gas-phase dissociation MoO(Me-amd)2⁻ → Mo(Me-amd)2 + O⁻, Me-amd: N,N'-dimethylacetamidinato
functional: ωB97M-V//ωB97X-D3(BJ)
remark: not checked against measurements; the ion is at best metastable; a dipole-bound anion wouldn't show in this basis
dissociation energy at 0 K: 4.82 eV

the gas-phase dissociation Si(iPr)Cl2⁻ → Si(iPr)Cl⁻ + Cl
functional: ωB97M-V//ωB97X-D3(BJ)
remark: not checked against measurements
dissociation energy at 0 K: 4.81 eV

gas-phase dissociation Zn(acac)2⁻ → Zn(acac)⁻ + acac, acac: acetylacetonato
functional: ωB97M-V//ωB97X-D3(BJ)
remark: not checked against measurements
dissociation energy at 0 K: 2.92 eV

gas-phase reaction MoOCl3⁻ → MoCl3⁻ + O
functional: ωB97M-V//ωB97X-D3(BJ)
remark: not checked against measurements; unsure, as CCSD(T) disagrees
dissociation energy at 0 K: 6.53 eV

gas-phase dissociation ZrCl2(NMe2)⁺ → ZrCl2 + NMe2⁺
functional: ωB97M-V//ωB97X-D3(BJ)
remark: not checked against measurements; a ground state's spin is unsure; the ion is taken intact, though it has a lower isomer
dissociation energy at 0 K: 6.09 eV

gas-phase reaction ScOBr⁻ → ScBr⁻ + O
functional: ωB97M-V//ωB97X-D3(BJ)
remark: not checked against measurements
dissociation energy at 0 K: 7.08 eV

the gas-phase dissociation NbF5(PH3)⁻ → NbF4(PH3) + F⁻
functional: ωB97M-V//ωB97X-D3(BJ)
remark: not checked against measurements
dissociation energy at 0 K: 3.63 eV

gas-phase release of a singly charged bromine cation from TeOBr2⁺ to form TeOBr
functional: ωB97M-V//ωB97X-D3(BJ)
remark: not checked against measurements
dissociation energy at 0 K: 3.75 eV

gas-phase release of a singly charged hydrogen cation from CH2FI⁺ to form CHFI
functional: ωB97M-V//ωB97X-D3(BJ)
remark: not checked against measurements
dissociation energy at 0 K: 8.01 eV

the gas-phase dissociation Se(SMe)2⁺ → Se(SMe) + SMe⁺
functional: ωB97M-V//ωB97X-D3(BJ)
remark: not checked against measurements
dissociation energy at 0 K: 3.24 eV

the gas-phase dissociation Ru(PF3)4⁻ → Ru(PF3)3⁻ + PF3
functional: ωB97M-V//ωB97X-D3(BJ)
remark: not checked against measurements
dissociation energy at 0 K: 2.16 eV

the gas-phase dissociation VO2⁺ → VO⁺ + O
functional: ωB97M-V//ωB97X-D3(BJ)
remark: not checked against measurements; unsure, as CCSD(T) disagrees; the double hybrid and the other functionals disagree
dissociation energy at 0 K: 3.79 eV